Task: estimate the TM result for a neutral vacancy on the As sublattice (site 2 of 2) in Sr8AuAs5 (I-4) (28-site supercell, all Δμ = 0 relative to the elemental phases) (remark: doubtful: it includes the strain energy of another functional's geometry).
Answer: formation enthalpy 3.1 eV

Q: What does MS-PBEl give for a neutral vacancy on the Ta sublattice in TaRhCuGa (F-43m) (32-site supercell, all Δμ = 0 relative to the elemental phases) (remark: doubtful: it includes the strain energy of another functional's geometry)?
A: The formation enthalpy is 0.2 eV.